Pb2RhOsO6 (space group C2/m) / r2SCAN meta-GGA / net magnetic moment: 0.0 μB per atom
YScHfSe5 (space group Cmc21) / r²SCAN+rVV10 / net magnetic moment: 0.0 μB per atom
HoTi2Al (space group I4/mmm) / r2SCAN meta-GGA / density: 5.77 g/cm³ / energy above competing phases: 72 meV/atom / states at Fermi level: 0.85 per eV per atom
Sr5O3 (space group I4/mmm) / r2SCAN meta-GGA / net magnetic moment: 0.0 μB per atom
Fe3Ni17Ge4 (space group P-62m) / r2SCAN meta-GGA / density: 9.08 g/cm³ / energy above competing phases: 80 meV/atom / cohesive energy: 4.65 eV/atom / states at Fermi level: 0.82 per eV per atom
Zn4MoN4 (space group P21) / r2SCAN meta-GGA / density: 6.00 g/cm³ / energy above competing phases: 40 meV/atom / cohesive energy: 3.69 eV/atom / states at Fermi level: 0.02 per eV per atom
Ag4CdFe2SnO8 (space group P1) / r2SCAN meta-GGA / largest atomic moment: 3.87 μB / magnetisation: 0.00 T / lead of parallel spins over the best other order: -33 meV per magnetic atom
Co4Ni (space group R-3m), double counting: fixed, bands: pbesol, kelvin: 600 / PBEsol+DMFT at 600 K with a fixed double counting, paramagnetic / paramagnet's gap by DMFT: 0.0 eV / mass enhancement by DMFT: 2.03 / electronic heat capacity coefficient γ by DMFT, per formula unit: 69.8 mJ/(mol K²) / paramagnet's largest lasting local moment along one axis by DMFT: 0.74 μB / largest instantaneous local moment along one axis by DMFT: 1.61 μB
Mn3CoAlGe (space group P4mm) / r2SCAN meta-GGA / largest atomic moment: 3.65 μB / magnetisation: 1.74 T / size of the spin polarisation at Fermi level: 4 % / lead of parallel spins over the best other order: 32 meV per magnetic atom
Sr2YCoO5 (space group C2/m) / r²SCAN+U / formation energy: -2.8 eV per atom
CrO2 (chromium dioxide) (space group Pmmn), (001) facet / r²SCAN+rVV10 / surface energy: 0.2 J/m²
Mn3CoSi4 (space group R3) / r2SCAN meta-GGA / formation energy: -0.3 eV per atom